Simulation summary

HSE06 hybrid DFT gives an O vacancy with added 2 H near the interface of orthorhombic Hf0.5Zr0.5O2(100) on amorphous SiO2 (5.9 Å into the orthorhombic Hf0.5Zr0.5O2 from interface 1) (remark: one site in one model; the passivant doesn't stay bonded at the defect; this method missed its lab check) a 91Zr isotropic hyperfine interaction at the main spin-bearing atom, charge state +3 of -127.9 MHz.

HSE06 hybrid DFT gives an O vacancy in the interfacial region of orthorhombic Hf0.5Zr0.5O2(100) on amorphous Al2O3 (5.9 Å into the orthorhombic Hf0.5Zr0.5O2 from interface 1, at a site bonded to 1 Hf + 2 Zr) (remark: one site in one model; this method missed its lab check) a 91Zr isotropic hyperfine interaction at the main spin-bearing atom, charge state +1 of -113.3 MHz.